Calculated properties

## amorphous InGaO_x (In/Ga = 1/5), Ga atom (bonded to 4 O at 1.83 to 1.92 Å), quenched, defect-free, sample ID 7
r²SCAN with semicore states results
remark: such values missed their lab check; a learned potential made the glass
NQCC C_Q for Ga-71: 21.3 MHz

## amorphous InGaO_x (In/Ga = 2/1), Ga atom (bonded to 4 O; 3.99 Å from the defect) at an O vacancy with one H 4.1 Å away (charge -1; as H on metal; the missing O was bonded to 1 In and 2 Ga; the metals nearest to the vacant site are In at 1.6 Å, In at 1.6 Å, In at 2.9 Å, In at 3.2 Å and Ga at 3.5 Å)
r²SCAN results
remark: such values missed their lab check; a learned potential made the glass; metals trap two of the electrons, and in HSE06 such forms are almost never as stable as charge +1
NQCC C_Q for Ga-71: -21.2 MHz
electric field gradient asymmetry parameter: 0.58

## InGaZnO4 quenched into the amorphous state at 3 K ps⁻¹, Ga atom (with a share of the trapped electrons; neighbours O at 1.85, 1.90 and 1.90 Å; nearest metal Zn at 2.71 Å; 1.59 Å from the defect) at an O vacancy (charge 0; the missing O was bonded to 1 In, 1 Ga and 1 Zn; nearest metals Ga at 1.6 Å, Zn at 1.6 Å, In at 1.9 Å, Ga at 3.5 Å and Ga at 3.6 Å)
LAK on r²SCAN geometries results
remark: such values missed their lab check; a learned potential made the glass
NQCC C_Q for Ga-71: -9.7 MHz
electric field gradient asymmetry parameter: 0.47

## amorphous Ga-Zn oxide (Ga:Zn = 1:2), Ga atom (bonded to 4 O; 3.46 Å from the defect) at interstitial H (charge -1; as H on metal; nearest metals Ga at 1.6 Å, Zn at 2.9 Å, Zn at 3.1 Å, Ga at 3.2 Å and Zn at 3.4 Å)
HSE06 on r²SCAN geometries results
remark: such values missed their lab check; a learned potential made the glass; usually not the lowest form at this charge
NQCC C_Q for Ga-71: 14.5 MHz

## amorphous GaZnO_x (Ga/Zn = 1/1), Ga atom (bonded to 4 O; 2.71 Å from the defect) at an O vacancy holding one H (charge -1; as H on metal; the missing O was bonded to 2 Ga and 1 Zn; nearest metals Ga at 1.2 Å, Ga at 1.8 Å, Zn at 2.1 Å, Ga at 3.4 Å and Ga at 3.7 Å)
r²SCAN results
remark: such values missed their lab check; a learned potential made the glass; metals trap two of the electrons; the sign means little, as η is near 1
NQCC C_Q for Ga-71: -23.7 MHz
electric field gradient asymmetry parameter: 0.96

## amorphous Ga2O3, Ga atom (bonded to 4 O; 3.20 Å from the defect) at an O vacancy holding one H (charge -1; as H on metal; the missing O was bonded to 3 Ga; nearest metals Ga at 1.6 Å, Ga at 1.9 Å, Ga at 2.1 Å, Ga at 3.2 Å and Ga at 3.4 Å)
r²SCAN results
remark: such values missed their lab check; a learned potential made the glass; metals trap two of the electrons
NQCC C_Q for Ga-71: 11.2 MHz
electric field gradient asymmetry parameter: 0.54

## amorphous InGaO_x (In/Ga = 1/2), Ga atom (bonded to 4 O; 4.00 Å from the defect) at interstitial H (charge -1; as H on metal; nearest metals Ga at 1.5 Å, In at 2.7 Å, Ga at 2.8 Å, Ga at 3.5 Å and Ga at 3.6 Å)
HSE06 on r²SCAN geometries results
remark: such values missed their lab check; a learned potential made the glass; usually not the lowest form at this charge; includes a lasting rearrangement of the glass; the sign means little, as η is near 1
NQCC C_Q for Ga-71: -22.3 MHz

## amorphous In-Ga-Zn oxide (In:Ga:Zn = 1:1:2), Ga atom (bonded to 4 O; 3.84 Å from the defect) at interstitial H (charge -1; as a hydroxyl; nearest metals Zn at 2.4 Å, Zn at 2.5 Å, Zn at 2.5 Å, Ga at 2.5 Å and Zn at 2.9 Å)
LAK on r²SCAN geometries results
remark: such values missed their lab check; a learned potential made the glass; it may ionize in a larger cell; metals trap two of the electrons, and in HSE06 such forms are almost never as stable as charge +1
NQCC C_Q for Ga-71: -7.7 MHz